Relaxed structures from a DFT study of Li on Ga's site in GaAl7N8 (Cm)

They can include metastable forms and reference structures, such as a clean host or a free molecule. Learned potentials proposed many of the starting structures, and made any amorphous part.

A periodic cell (Al28Ga3LiN32, charge -2), relaxed in r2SCAN with forces of up to 0.11 eV/Å left:
64
Lattice="-5.0094 -6.2314 -5.3961 5.0094 -6.2314 5.3961 -5.0098 -6.2314 5.3975" pbc="T T T"
Al -4.992 -7.79 -2.73
N -4.38 -9.353 -1.826
Al -2.485 -9.346 -1.803
N -4.416 -6.23 -1.794
Al -2.516 -6.23 -1.809
Al -2.485 -3.113 -1.803
N -6.884 -12.461 0.001
Li -0.002 -12.459 0.001
Ga -5.013 -9.355 0.001
N -6.962 -9.347 -0.007
N -1.9 -9.337 -0.001
Al -4.996 -6.23 0.004
N -1.961 -6.23 -0.001
N -1.899 -3.122 -0.001
Al -7.556 -10.919 0.897
N -4.391 -10.924 0.932
Al -2.469 -10.929 0.885
N -4.399 -7.767 0.911
Al -2.506 -7.796 0.908
N 0.613 -7.807 0.907
Al -2.506 -4.663 0.908
N 0.613 -4.653 0.908
N 0.633 -10.814 0.956
N 0.634 -1.646 0.956
N -6.9 -14.011 2.706
Al -5.003 -14.023 2.698
N -1.895 -14.025 2.707
N -6.9 -10.911 2.706
Al -5.003 -10.899 2.698
N -1.895 -10.897 2.707
Al 0.018 -10.901 2.666
Al -4.992 -7.756 2.721
N -1.886 -7.797 2.697
Al 0.011 -7.79 2.693
N -1.886 -4.662 2.696
Al 0.011 -4.67 2.694
N -4.358 -6.23 3.483
N -4.414 -15.573 3.592
Al -2.51 -15.578 3.589
N -4.378 -12.461 3.553
Al -2.477 -12.461 3.588
N -4.414 -9.349 3.593
Al -2.51 -9.345 3.589
N 0.629 -9.337 3.569
Al -2.526 -6.229 3.604
N 0.595 -6.23 3.573
Al 2.527 -6.23 3.621
Al -4.99 -15.613 5.411
Ga -5.015 -12.461 5.389
N -1.899 -12.461 5.399
Al -4.99 -9.309 5.412
N -1.952 -9.344 5.389
Ga -0.003 -9.337 5.396
Al 0.044 -6.23 5.395
N 2.973 -6.229 5.389
Al -2.504 -14.023 6.3
Al -2.503 -10.899 6.3
N 0.61 -10.924 6.307
Al -2.546 -7.772 6.294
N 0.619 -7.768 6.328
Al 2.541 -7.761 6.281
N -1.897 -14.021 8.087
N -1.897 -10.901 8.087
Al 0.017 -10.935 8.117

A periodic cell (Al28Ga3LiN32, atomic moments summing to 1.4 μB), relaxed in r2SCAN with forces of up to 0.19 eV/Å left:
64
Lattice="-5.0094 -6.2314 -5.3961 5.0094 -6.2314 5.3961 -5.0098 -6.2314 5.3975" pbc="T T T"
Al -5.014 -7.785 -2.668
Al -7.522 -9.356 -1.805
N -4.378 -9.353 -1.833
Al -2.483 -9.342 -1.809
N -4.413 -6.229 -1.79
Al -2.509 -6.23 -1.803
Al -2.483 -3.117 -1.809
N -2.068 -12.461 0.005
N -6.967 -9.355 -0.002
Ga -5.01 -9.352 -0.003
N -1.9 -9.338 -0.004
Al -4.998 -6.23 0.012
N -1.953 -6.23 -0.002
N -1.9 -3.121 -0.004
Al -7.511 -10.921 0.903
N -4.386 -10.941 0.917
Al -2.482 -10.871 0.924
N -4.395 -7.771 0.904
Al -2.504 -7.787 0.906
N 0.62 -7.819 0.917
Al -2.504 -4.672 0.906
N 0.621 -4.64 0.917
N 0.627 -10.799 0.981
N 0.628 -1.663 0.982
N -6.902 -14.009 2.698
Al -5.001 -14.015 2.698
N -1.899 -14.024 2.716
N -6.902 -10.913 2.698
Al -5 -10.907 2.698
N -1.898 -10.898 2.716
Al -0.004 -10.905 2.727
Al -4.994 -7.767 2.699
N -1.888 -7.79 2.697
Al 0.009 -7.789 2.701
N -1.888 -4.669 2.697
Al 0.01 -4.671 2.701
N -4.386 -6.23 3.494
N -4.415 -15.574 3.583
N -4.383 -12.461 3.557
Al -2.49 -12.461 3.604
N -4.415 -9.348 3.583
Al -2.512 -9.335 3.591
N 0.631 -9.338 3.564
Al -2.53 -6.23 3.586
N 0.616 -6.23 3.593
Al 2.538 -6.23 3.557
Li -4.921 -6.226 5.333
Al -5.013 -15.581 5.372
Ga -5.017 -12.461 5.386
N -1.899 -12.462 5.402
Al -5.014 -9.343 5.37
N -1.957 -9.336 5.394
Ga 0 -9.339 5.394
N -1.905 -6.229 5.387
Al 0.006 -6.229 5.388
Al -2.493 -14.022 6.299
Al -2.492 -10.901 6.299
N 0.614 -10.92 6.3
Al -2.499 -7.77 6.298
Al 2.526 -7.82 6.32
N 0.623 -7.75 6.313
N -1.892 -14.028 8.087
N -1.892 -10.894 8.088
Al 0.015 -10.924 8.096

A periodic cell (Al28Ga3LiN32, charge +2), relaxed in r2SCAN with forces of up to 0.72 eV/Å left:
64
Lattice="-5.0094 -6.2314 -5.3961 5.0094 -6.2314 5.3961 -5.0098 -6.2314 5.3975" pbc="T T T"
N -4.077 -6.892 -4.096
N -4.084 -5.585 -4.099
Al -5.059 -7.697 -2.523
N -4.409 -9.315 -1.881
Al -2.524 -9.358 -1.847
Al -2.527 -6.23 -1.741
N -4.425 -6.232 -1.589
N -7.024 -9.38 -0.004
Ga -5.032 -9.338 -0.013
N -1.926 -9.345 -0.016
N -1.948 -6.23 0.034
Ga -0.013 -6.224 0
N -1.927 -3.116 -0.017
Al -7.303 -11.005 0.857
N -4.408 -10.914 0.893
Al -2.511 -10.93 0.884
N -4.428 -7.79 0.937
Al -2.551 -7.784 0.93
N 0.607 -7.837 0.912
Al -2.549 -4.675 0.929
N 0.608 -4.614 0.913
Al -5.003 -13.994 2.647
Al -5.005 -10.929 2.649
N -6.922 -13.996 2.704
N -1.902 -14.015 2.691
N -6.922 -10.928 2.705
N -1.904 -10.908 2.69
Al -5.018 -7.759 2.719
N -1.906 -7.808 2.685
Al -0.025 -7.796 2.688
N -1.906 -4.653 2.685
Al -0.025 -4.664 2.69
Al -0.051 -11.001 2.873
N 0.6 -9.379 3.509
Al 2.486 -9.336 3.549
N -4.354 -6.229 3.493
N 0.61 -6.23 3.501
N -4.426 -15.559 3.56
Al -2.517 -15.588 3.573
N -4.401 -12.462 3.553
Al -2.51 -12.462 3.604
N -4.426 -9.365 3.561
Al -2.518 -9.336 3.573
Al -2.505 -6.231 3.564
Al 2.502 -6.232 3.568
Al -5.15 -15.274 5.192
Al -5.146 -9.629 5.198
N -1.736 -6.231 5.294
Al 0.143 -6.23 5.314
N -1.946 -12.462 5.414
Ga -0.02 -9.354 5.38
N -2.011 -9.313 5.39
N 2.936 -6.23 5.371
Al -0.043 -12.462 5.525
Al -2.507 -14.033 6.306
Al -2.505 -10.89 6.306
N 0.583 -10.902 6.33
N 0.603 -7.777 6.288
Al 2.503 -7.762 6.278
Al -2.291 -7.691 6.25
N -1.908 -14.031 8.082
N -1.907 -10.894 8.083
Al -0.007 -10.931 8.107
Li -0.237 -12.385 10.494

A periodic cell (Al28Ga3LiN32, charge +2, atomic moments summing to 1.3 μB), relaxed in r2SCAN with forces of up to 0.76 eV/Å left:
64
Lattice="-5.0094 -6.2314 -5.3961 5.0094 -6.2314 5.3961 -5.0098 -6.2314 5.3975" pbc="T T T"
N -4.194 -6.905 -4.201
N -4.196 -5.597 -4.203
Al -5.049 -7.71 -2.514
N -4.398 -9.32 -1.882
Al -7.525 -9.361 -1.819
Al -2.508 -9.357 -1.838
Al -2.511 -6.229 -1.747
N -4.411 -6.23 -1.619
N -7.027 -9.384 0.003
Ga -5.029 -9.34 -0.01
N -1.921 -9.346 -0.009
N -1.947 -6.229 0.034
Ga -0.012 -6.225 -0.003
N -1.921 -3.111 -0.01
Al -7.285 -10.991 0.901
N -4.415 -10.912 0.902
Al -2.512 -10.928 0.882
N -4.423 -7.79 0.924
Al -2.543 -7.784 0.93
N 0.61 -7.839 0.911
Al -2.542 -4.673 0.93
N 0.61 -4.614 0.912
N -6.9 -13.999 2.723
Al -4.994 -13.998 2.664
N -1.889 -14.015 2.693
N -6.902 -10.922 2.722
Al -4.995 -10.921 2.667
N -1.888 -10.906 2.692
Al -5.013 -7.758 2.707
N -1.902 -7.804 2.69
Al -0.025 -7.792 2.685
N -1.902 -4.654 2.69
Al -0.025 -4.665 2.687
Al -0.04 -10.983 2.885
N 0.611 -9.371 3.51
N -4.355 -6.228 3.468
N 0.596 -6.229 3.505
N -4.417 -15.564 3.565
N -4.387 -12.46 3.555
Al -2.502 -12.461 3.606
N -4.417 -9.354 3.566
Al -2.515 -9.328 3.577
Al 2.502 -9.332 3.558
Al -2.514 -6.229 3.569
Al 2.491 -6.229 3.568
Al -5.135 -15.308 5.206
Al -5.132 -9.6 5.212
N -1.767 -6.23 5.325
Al 0.14 -6.229 5.324
N -1.933 -12.46 5.412
N -2.015 -9.306 5.398
Ga -0.019 -9.349 5.384
N 2.899 -6.228 5.368
Al -0.029 -12.46 5.512
Al -2.505 -14.029 6.307
Al -2.504 -10.891 6.307
N 0.587 -10.899 6.32
N 0.595 -7.778 6.296
Al 2.498 -7.761 6.278
Al -2.281 -7.702 6.297
N -1.907 -14.025 8.082
N -1.906 -10.895 8.082
Al -0.004 -10.93 8.102
Li -0.268 -12.45 10.467

A periodic cell (Al28Ga3LiN32, charge +4), relaxed in r2SCAN with forces of up to 0.33 eV/Å left:
64
Lattice="-5.0094 -6.2314 -5.3961 5.0094 -6.2314 5.3961 -5.0098 -6.2314 5.3975" pbc="T T T"
Al -5.009 -7.755 -2.705
N -4.408 -9.321 -1.822
Al -2.544 -9.313 -1.777
N -4.431 -6.231 -1.783
Al -2.533 -6.231 -1.798
Al -0.014 -9.371 0.019
N -6.953 -9.343 0.008
Ga -5.031 -9.328 -0.027
N -1.925 -9.328 0.008
N -1.98 -6.231 -0.001
Ga -0.04 -6.231 -0.001
N -1.925 -3.134 0.007
Al -0.014 -3.091 0.019
N -6.946 -12.462 0.06
Al -5 -12.463 0.099
Li -8.925 -12.463 0.184
N -4.386 -10.933 0.94
N 0.584 -7.818 0.902
Al -2.532 -7.741 0.91
Al -2.532 -4.722 0.91
N 0.584 -4.644 0.902
Al -7.492 -10.832 0.973
N 0.639 -10.809 0.961
N -4.424 -7.743 0.954
N 0.638 -1.652 0.96
Al -2.599 -10.601 1.098
Al -5.154 -7.976 2.609
Al -0.021 -7.91 2.644
Al -0.021 -4.552 2.644
N -6.898 -14.025 2.735
N -1.909 -14.033 2.74
N -6.898 -10.899 2.735
N -1.909 -10.892 2.739
Al 0.001 -10.938 2.691
N -1.918 -7.812 2.699
N -1.918 -4.65 2.699
Al -5.024 -13.993 2.756
Al -5.024 -10.932 2.756
Al 2.22 -6.231 3.173
N -4.44 -15.595 3.61
Al -2.534 -15.605 3.643
N -4.385 -12.463 3.581
Al -2.505 -12.462 3.613
N 0.601 -9.373 3.575
Al 2.465 -9.381 3.619
N -4.439 -9.33 3.61
Al -2.534 -9.32 3.643
Al -1.868 -6.231 3.608
N 0.407 -6.231 3.596
N 4.393 -6.231 4.871
N -1.928 -12.462 5.411
Al -0.03 -12.462 5.391
N -1.944 -9.35 5.404
Ga -0.021 -9.365 5.37
Al -2.556 -14.031 6.228
Al -2.556 -10.894 6.228
N 0.624 -7.761 6.336
N 0.585 -10.951 6.351
Al -2.483 -7.862 6.37
Al 2.411 -8.092 6.494
Al -0.144 -10.717 8.005
N -2.001 -14.031 8.077
N -2.001 -10.893 8.076
N -0.032 -12.462 9.255

A periodic cell (Al28Ga3LiN32, charge -1, atomic moments summing to 0.7 μB), relaxed in r2SCAN with forces of up to 0.16 eV/Å left:
64
Lattice="-5.0094 -6.2314 -5.3961 5.0094 -6.2314 5.3961 -5.0098 -6.2314 5.3975" pbc="T T T"
Al -4.991 -7.792 -2.713
Al -7.518 -9.354 -1.801
N -4.381 -9.358 -1.824
Al -2.486 -9.335 -1.81
N -4.417 -6.229 -1.794
Al -2.516 -6.23 -1.813
Al -2.485 -3.124 -1.81
Li -9.83 -12.462 0.018
N -6.964 -9.355 -0.001
Ga -5.013 -9.354 -0.002
N -1.898 -9.333 -0.006
Al -4.996 -6.23 0.006
N -1.959 -6.23 -0.009
N -1.897 -3.127 -0.007
Al -7.565 -10.916 0.899
N -4.377 -10.941 0.92
Al -2.468 -10.867 0.922
N -4.396 -7.77 0.91
Al -2.504 -7.787 0.903
N 0.615 -7.802 0.913
Al -2.503 -4.673 0.903
N 0.615 -4.658 0.913
N 0.604 -10.813 0.953
N 0.605 -1.645 0.953
N -6.899 -14.009 2.693
Al -5.001 -14.016 2.697
N -1.894 -14.026 2.717
N -6.901 -10.914 2.692
Al -5.002 -10.906 2.698
N -1.895 -10.895 2.717
Al 0.017 -10.899 2.683
Al -4.993 -7.768 2.711
N -1.891 -7.789 2.697
Al 0.01 -7.79 2.695
N -1.891 -4.671 2.697
Al 0.01 -4.67 2.695
N -4.388 -6.229 3.486
N -4.413 -15.57 3.586
N -4.376 -12.461 3.551
Al -2.478 -12.46 3.603
N -4.414 -9.353 3.587
Al -2.51 -9.336 3.596
N 0.629 -9.333 3.57
Al -2.535 -6.229 3.597
N 0.61 -6.23 3.595
Al 2.53 -6.23 3.553
Al -4.99 -15.592 5.402
Ga -5.015 -12.462 5.386
N -1.898 -12.46 5.407
Al -4.989 -9.329 5.404
N -1.953 -9.335 5.396
Ga -0.002 -9.338 5.393
N -1.905 -6.23 5.394
Al 0 -6.23 5.396
N 2.903 -6.23 5.394
Al -2.503 -14.025 6.298
Al -2.503 -10.896 6.298
N 0.614 -10.921 6.305
Al -2.555 -7.775 6.296
N 0.634 -7.751 6.316
Al 2.543 -7.825 6.319
N -1.895 -14.028 8.088
N -1.895 -10.894 8.089
Al 0.016 -10.922 8.106

A periodic cell (Al28Ga3LiN32, charge +1, atomic moments summing to 0.6 μB), relaxed in r2SCAN with forces of up to 0.17 eV/Å left:
64
Lattice="-5.0094 -6.2314 -5.3961 5.0094 -6.2314 5.3961 -5.0098 -6.2314 5.3975" pbc="T T T"
N -4.163 -6.938 -4.165
N -4.161 -5.521 -4.163
Al -5.033 -7.675 -2.579
N -4.405 -9.307 -1.888
Al -7.519 -9.357 -1.815
Al -2.514 -9.346 -1.843
Al -2.527 -6.229 -1.763
N -4.42 -6.23 -1.597
N -7.03 -9.393 0.009
Ga -5.04 -9.348 -0.017
N -1.918 -9.345 -0.012
N -1.953 -6.229 0.028
Ga -0.018 -6.229 -0.012
N -1.918 -3.112 -0.012
Al -7.387 -11.025 0.887
N -4.397 -10.913 0.899
Al -2.499 -10.931 0.887
N -4.427 -7.794 0.928
Al -2.545 -7.786 0.926
N 0.606 -7.844 0.909
Al -2.545 -4.672 0.926
N 0.606 -4.614 0.909
N -6.896 -14.001 2.715
Al -5.002 -14 2.658
N -1.898 -14.017 2.701
N -6.896 -10.92 2.716
Al -5.002 -10.921 2.658
N -1.898 -10.904 2.7
Al -5.011 -7.76 2.711
N -1.899 -7.804 2.686
Al -0.018 -7.799 2.69
N -1.9 -4.654 2.686
Al -0.019 -4.659 2.689
Al -0.024 -11.015 2.818
N 0.605 -9.383 3.508
N -4.356 -6.229 3.465
N 0.604 -6.229 3.506
N -4.415 -15.567 3.566
N -4.385 -12.46 3.552
Al -2.495 -12.46 3.608
N -4.414 -9.354 3.567
Al -2.509 -9.332 3.581
Al 2.497 -9.342 3.553
Al -2.511 -6.229 3.573
Al 2.502 -6.228 3.577
Al -5.122 -15.345 5.221
Al -5.121 -9.575 5.221
N -1.749 -6.229 5.31
Al 0.128 -6.23 5.33
N -1.942 -12.461 5.424
N -2.021 -9.297 5.406
Ga -0.03 -9.342 5.379
N 2.926 -6.229 5.37
Al -0.034 -12.46 5.511
Al -2.506 -14.038 6.31
Al -2.506 -10.883 6.309
N 0.583 -10.895 6.324
N 0.613 -7.777 6.296
Al 2.51 -7.758 6.284
Al -2.379 -7.665 6.283
N -1.905 -14.027 8.086
N -1.905 -10.892 8.086
Al -0.002 -10.93 8.107
Li -0.208 -12.463 10.522

A periodic cell (Al28Ga3LiN32, charge +3, atomic moments summing to 0.6 μB), relaxed in r2SCAN with forces of up to 0.18 eV/Å left:
64
Lattice="-5.0094 -6.2314 -5.3961 5.0094 -6.2314 5.3961 -5.0098 -6.2314 5.3975" pbc="T T T"
Al -5.002 -7.801 -2.72
N -4.392 -9.353 -1.825
Al -2.522 -9.331 -1.808
N -4.427 -6.254 -1.752
Al -2.525 -6.25 -1.782
Al -2.513 -3.147 -1.756
N -6.991 -9.36 -0.006
Ga -5.003 -9.353 -0.045
N -1.924 -9.353 0.012
N -1.977 -6.247 0.021
Ga -0.034 -6.218 0.012
N -1.916 -3.138 0.019
Al -0.008 -3.105 0.059
Al -7.111 -10.966 0.89
Al -2.536 -10.919 0.904
N 0.589 -7.875 0.916
Al -2.516 -7.788 0.932
Al -2.51 -4.682 0.917
N 0.601 -4.67 0.924
N -4.458 -10.903 0.964
N -4.408 -7.772 0.951
N 0.645 -1.652 0.964
Al -5.165 -8.116 2.553
N -6.919 -14.009 2.72
N -1.884 -14.013 2.703
Al -5.04 -13.929 2.658
N -6.931 -10.918 2.714
N -1.923 -10.902 2.709
N -1.927 -7.796 2.721
Al -0.007 -7.832 2.684
N -1.911 -4.654 2.718
Al 0.017 -4.652 2.685
Al -5.003 -10.935 2.76
Al -0.148 -10.932 3.085
N -4.422 -15.443 3.523
N 0.53 -6.249 3.549
Al -2.508 -15.532 3.565
N -4.391 -12.452 3.588
Al -2.511 -12.501 3.607
N -4.432 -9.358 3.634
N 0.615 -9.365 3.564
Al -2.542 -9.332 3.623
Al 2.459 -6.23 3.608
Al -2.092 -6.227 3.66
N -4.104 -5.49 4.215
Al -5.116 -15.386 5.219
N -4.135 -17.376 5.266
N -1.92 -12.486 5.41
N -1.955 -9.378 5.398
Ga -0.026 -9.329 5.437
N -1.741 -6.311 5.449
Al 0.173 -6.271 5.411
N 2.857 -6.232 5.395
Al -0.028 -12.492 5.457
Li 4.681 -6.546 5.569
Al -2.545 -14.029 6.288
Al -2.528 -10.928 6.295
Al -2.53 -7.814 6.32
N 0.628 -7.802 6.332
Al 2.503 -7.806 6.311
N 0.601 -10.965 6.355
Al -0.091 -10.666 8.019
N -1.937 -14.033 8.105
N -1.911 -10.913 8.11

A periodic cell (Al28Ga3LiN32, charge +1, atomic moments summing to 0.6 μB), relaxed in r2SCAN with forces of up to 0.19 eV/Å left:
64
Lattice="-5.0094 -6.2314 -5.3961 5.0094 -6.2314 5.3961 -5.0098 -6.2314 5.3975" pbc="T T T"
Al -4.999 -7.816 -2.717
N -4.378 -9.357 -1.814
Al -2.497 -9.336 -1.799
N -4.427 -6.256 -1.753
Al -2.522 -6.245 -1.798
Al -2.517 -3.139 -1.779
Ga -5.015 -9.37 -0.02
N -6.96 -9.343 -0.008
N -1.902 -9.349 0.015
Ga -0.019 -6.253 0.004
N -1.97 -6.242 0.006
N -1.917 -3.146 0.003
Al -0.003 -3.126 0.054
Al -7.394 -10.981 0.81
N -4.406 -10.913 0.948
Al -2.507 -10.926 0.885
N 0.585 -7.898 0.925
Al -2.496 -7.792 0.925
Al -2.5 -4.685 0.93
N 0.608 -4.688 0.923
N -4.395 -7.762 0.962
N 0.638 -1.675 0.965
Al -5.038 -13.938 2.65
Al -5.123 -8.04 2.605
N -6.922 -14.006 2.711
N -1.882 -14.007 2.701
N -6.978 -10.913 2.662
Al -5.045 -10.928 2.699
N -1.909 -10.894 2.703
N -1.959 -7.761 2.741
Al -0.033 -7.794 2.701
Al 0.015 -4.671 2.699
N -1.883 -4.649 2.713
Al -0.114 -10.936 3.008
N -4.413 -15.413 3.512
Al -2.517 -15.54 3.571
Al -2.516 -12.488 3.599
N -4.402 -12.432 3.565
N -4.438 -9.374 3.623
N 0.601 -9.357 3.563
Al -2.537 -9.332 3.622
N 0.585 -6.246 3.555
Al 2.491 -6.22 3.621
Al -2.357 -6.175 3.706
N -4.154 -5.538 4.172
Al -5.034 -15.549 5.25
N -4.166 -17.294 5.397
N -1.92 -12.481 5.409
N -1.954 -9.378 5.401
N -1.749 -6.304 5.443
Al 0.129 -6.255 5.395
N 2.92 -6.24 5.397
Al -0.022 -12.482 5.461
Ga -0.02 -9.35 5.462
Li 4.787 -6.477 5.524
Al -2.537 -14.039 6.29
Al -2.517 -10.923 6.316
Al -2.532 -7.802 6.309
N 0.636 -7.789 6.313
Al 2.521 -7.794 6.298
N 0.607 -10.972 6.386
N -1.918 -14.025 8.105
N -1.89 -10.908 8.111
Al -0.018 -10.754 8.148

A periodic cell (Al56Ga7LiN64, charge -2), relaxed in r2SCAN:
128
Lattice="-10.0192 -6.2314 0.0014 10.0192 -6.2314 -0.0014 -0.0004 -6.2314 10.7936" pbc="T T T"
Al 0.02 -9.382 0.017
Ga -5.011 -9.344 0.003
N -1.899 -9.34 0.001
N -6.905 -6.232 0.003
Al -5.017 -6.231 0.003
N -1.954 -6.232 -0.001
Ga 0.003 -6.231 -0.001
N 3.133 -6.232 0.003
Al 5.072 -6.231 0.002
Li 10.012 -6.231 -0.001
Ga -5.011 -3.119 0.003
N -1.899 -3.124 0.001
Al 0.02 -3.082 0.017
Al -2.47 -10.929 0.891
Al 2.453 -10.918 0.899
Al -7.567 -7.777 0.901
N -4.386 -7.751 0.924
Al -2.494 -7.798 0.903
N 0.621 -7.809 0.916
Al 2.515 -7.79 0.9
N 5.623 -7.776 0.935
Al 7.549 -7.765 0.889
N -4.386 -4.711 0.924
Al -2.494 -4.666 0.904
N 0.621 -4.654 0.917
Al 2.515 -4.673 0.9
N 5.623 -4.686 0.934
N 0.629 -10.811 0.963
N 0.629 -1.652 0.963
Al -5.006 -10.903 2.7
N -1.903 -10.901 2.712
Al 0.009 -10.909 2.664
N 3.119 -10.913 2.704
N -6.901 -7.782 2.705
Al -5.01 -7.785 2.696
N -1.893 -7.793 2.703
Al 0.012 -7.8 2.694
N 3.109 -7.787 2.705
Al 5.013 -7.792 2.698
N 8.116 -7.794 2.71
Al -5.01 -4.678 2.696
N -1.893 -4.67 2.703
Al 0.012 -4.664 2.694
N 3.109 -4.676 2.705
Al 0.009 -1.554 2.664
Al -2.487 -12.463 3.59
N 0.589 -12.463 3.608
Al 2.488 -12.463 3.586
Al -2.513 -9.352 3.588
Al 2.51 -9.355 3.591
N 5.599 -9.352 3.6
Al -7.509 -9.34 3.592
N -4.421 -9.343 3.602
N 0.617 -9.348 3.576
Al 7.507 -9.343 3.587
N -4.38 -6.232 3.561
Al -2.483 -6.232 3.596
N 0.587 -6.232 3.597
Al 2.49 -6.232 3.592
N 5.627 -6.232 3.564
N 0.617 -3.115 3.576
N -1.909 -12.463 5.402
Al 0.001 -12.463 5.395
N 3.049 -12.463 5.395
Ga 5.004 -12.462 5.394
N -6.916 -9.348 5.399
Al -5.01 -9.347 5.399
N -1.968 -9.347 5.394
Ga -0.01 -9.349 5.397
N 3.103 -9.346 5.398
Al 5.009 -9.346 5.397
N 8.052 -9.347 5.393
Ga 10.01 -9.344 5.396
N -1.903 -6.231 5.399
Al 0.008 -6.231 5.406
N 3.043 -6.231 5.397
Ga 4.998 -6.231 5.398
Al -2.503 -14.018 6.305
N 0.612 -13.984 6.324
Al 2.505 -14.025 6.304
Al -7.525 -10.901 6.314
N -4.397 -10.873 6.323
Al -2.503 -10.907 6.305
N 0.612 -10.941 6.323
Al 2.505 -10.901 6.304
N 5.621 -10.871 6.316
Al 7.519 -10.908 6.308
N -4.398 -7.823 6.316
Al -2.501 -7.786 6.31
N 0.604 -7.769 6.312
Al 2.494 -7.793 6.313
N 5.622 -7.82 6.321
N 0.604 -4.693 6.311
Al -5.011 -14.022 8.106
N -1.897 -14.015 8.096
Al 0.006 -14.022 8.105
N 3.113 -14.026 8.094
N -6.9 -10.898 8.097
Al -5.011 -10.904 8.106
N -1.897 -10.911 8.096
Al 0.006 -10.903 8.105
N 3.112 -10.9 8.094
Al 5.016 -10.903 8.099
N 8.118 -10.904 8.089
Al -5.004 -7.791 8.1
N -1.901 -7.791 8.091
Al 0.011 -7.758 8.123
N 3.12 -7.796 8.096
Al 0.012 -4.705 8.123
N 0.643 -6.231 8.879
Al -2.477 -15.585 8.999
N 0.596 -15.573 8.99
Al 2.496 -15.584 8.994
Al -7.552 -12.463 9.005
N -4.408 -12.463 8.995
Al -2.508 -12.463 8.994
N 0.635 -12.463 8.953
Al 2.536 -12.463 9.001
N 5.596 -12.463 8.972
Al 7.535 -12.463 9.022
N 0.596 -9.353 8.99
N -4.377 -9.349 8.955
Al -2.478 -9.341 8.999
Al 2.495 -9.341 8.993
N 5.643 -9.345 8.954
N 3.062 -15.582 10.788
N 7.964 -12.463 10.79
N 3.062 -9.344 10.787

A periodic cell (Al56Ga7LiN64, charge +4), relaxed in r2SCAN:
128
Lattice="-10.0192 -6.2314 0.0014 10.0192 -6.2314 -0.0014 -0.0004 -6.2314 10.7936" pbc="T T T"
Al 0.015 -9.346 0.02
Al 0.015 -3.115 0.019
N -6.938 -6.231 0.057
Al -4.976 -6.231 0.105
Li -8.908 -6.231 0.2
N 0.653 -10.808 0.947
N -4.398 -7.788 0.932
Al -2.504 -7.759 0.912
N 0.595 -7.806 0.912
Al 2.487 -7.765 0.908
N 5.652 -7.739 0.909
N -4.398 -4.675 0.932
Al -2.503 -4.704 0.912
N 0.595 -4.656 0.912
Al 2.486 -4.697 0.908
N 5.652 -4.723 0.909
N 0.653 -1.653 0.946
Al 2.553 -10.819 0.961
Al -7.467 -7.875 0.962
Al -2.589 -10.603 1.078
Al 7.431 -8.09 1.077
N -1.88 -10.906 2.71
Al 0.032 -10.912 2.692
N 3.128 -10.896 2.727
Al 5.016 -10.896 2.723
Al -9.987 -7.782 2.692
N -6.891 -7.799 2.728
Al -5.003 -7.799 2.725
N -1.899 -7.798 2.691
Al 0.007 -7.789 2.698
N 3.106 -7.781 2.692
Al 4.99 -7.773 2.719
N 8.14 -7.788 2.709
N -1.899 -4.665 2.691
Al 0.007 -4.673 2.698
N 3.107 -4.682 2.692
Al 4.99 -4.69 2.719
Al -2.497 -12.463 3.606
N 0.599 -12.463 3.595
Al 2.501 -12.463 3.599
Al -7.503 -9.359 3.608
N -4.407 -9.363 3.589
Al 7.509 -9.363 3.612
Al -2.51 -9.331 3.614
N 0.624 -9.342 3.56
Al 2.516 -9.336 3.607
N 5.612 -9.332 3.588
N -4.387 -6.232 3.553
Al -2.497 -6.232 3.581
N 0.582 -6.231 3.6
Al 2.486 -6.231 3.594
N 5.637 -6.231 3.557
N 0.624 -3.121 3.561
Ga 0.005 -15.558 5.37
N -1.902 -12.463 5.389
Al 0.004 -12.463 5.388
N 3.032 -12.463 5.401
Ga 4.972 -12.463 5.375
N -6.928 -9.353 5.409
N -1.946 -9.362 5.386
Ga 0.005 -9.367 5.37
Al -5.029 -9.349 5.379
N 3.091 -9.342 5.407
Al 4.99 -9.345 5.377
N 8.073 -9.332 5.384
N -1.92 -6.232 5.393
Al -0.013 -6.231 5.382
N 3.045 -6.232 5.398
Ga 4.996 -6.231 5.386
Al 7.471 -10.879 6.205
Al -2.548 -7.816 6.207
Al -2.503 -14.007 6.283
N 0.59 -13.991 6.329
Al 2.485 -14.023 6.299
Al -7.513 -10.908 6.298
N -4.392 -10.867 6.294
Al -2.503 -10.919 6.283
N 0.59 -10.934 6.329
Al 2.485 -10.904 6.299
N 5.598 -10.875 6.31
N -4.421 -7.819 6.312
Al 2.506 -7.786 6.296
N 5.627 -7.827 6.292
N 0.609 -7.739 6.329
N 0.609 -4.724 6.329
Al -0.101 -16.927 7.974
N 8.075 -10.878 8.037
Al -4.983 -10.83 8.041
Al -0.102 -7.999 7.974
Al 5.037 -7.865 8.039
N -1.945 -7.816 8.039
N -1.945 -14.008 8.099
Al -0.028 -13.984 8.096
N 3.079 -14.024 8.099
Al 4.95 -14.04 8.071
N -6.907 -10.879 8.097
N -1.945 -10.918 8.098
Al -0.028 -10.942 8.096
N 3.079 -10.902 8.099
Al 4.95 -10.886 8.071
N 3.113 -7.816 8.095
Al 7.343 -12.462 8.555
Al -2.531 -15.557 8.986
N 0.566 -15.576 8.997
Al 2.479 -15.568 8.994
Al -6.829 -12.463 9.005
N -4.599 -12.463 9.006
Al -2.579 -12.463 8.98
N 0.605 -12.463 8.964
Al 2.497 -12.463 8.996
N 5.586 -12.463 8.982
Al -2.532 -9.368 8.986
N 0.566 -9.35 8.997
Al 2.479 -9.358 8.994
N 5.62 -9.37 8.951
N -4.399 -9.324 8.953
N 0.006 -6.229 9.236
N 9.429 -12.462 10.249
N -1.903 -15.568 10.772
Ga 4.984 -15.572 10.771
N 3.057 -15.547 10.784
N -2.004 -12.463 10.765
Ga -0.027 -12.462 10.785
N 3.113 -12.463 10.79
Al 4.997 -12.463 10.789
N -1.903 -9.358 10.772
N 3.057 -9.378 10.784
Ga 4.984 -9.353 10.77
